Calculated properties

film of crystalline HfTiN₂ on a-Al₂O₃, with 2 interfacial O atoms per nm² by r²SCAN with HSE06 band edges (remark: a learned potential made the glass; doubtful) => barrier height ΦBp 4.009 eV
P-6m2 WN(10-10)/Fm-3m BaS(100) interface by r²SCAN+rVV10 (remark: this method failed a lab check: work of separation) => separation work 0.81 J/m2
HfS3 on InSe by r²SCAN+rVV10 with HSE06 band edges (remark: this method failed a lab check: barrier for holes) => valence-band edge of InSe above that of HfS₃ 0.087 eV
Fm-3m LiBr(100)/F-43m CdSe(100) heterostructure by r²SCAN+rVV10 with HSE06 band edges => valence-band edge of LiBr above that of CdSe -1.79 eV, conduction-band edge of LiBr above that of CdSe 2.95 eV
I4/mmm Pt₂Si(101)/C2/m Al₂O₃(100) interface by r²SCAN+rVV10 => shortest nearest-neighbor distance across the interface 2.55 Å, interface dipole potential 0.52 eV
ZrTe3 on 3C-SiC(001) by r2SCAN meta-GGA => interfacial energy γ 1.41 J/m2
R-3c Ga2O3(01-12) on Fm-3m SrO(100) by r²SCAN+rVV10 with HSE06 band edges => valence-band edge of Ga₂O₃ above that of SrO -0.33 eV, conduction-band edge of Ga₂O₃ above that of SrO -0.47 eV
Pnma Ca3SiO(110) on R-3m Sr2NBr(0001) by r²SCAN+rVV10 with HSE06 band edges => valence-band edge of Ca₃SiO above that of Sr₂NBr 2.21 eV, conduction-band edge of Ca₃SiO above that of Sr₂NBr -0.11 eV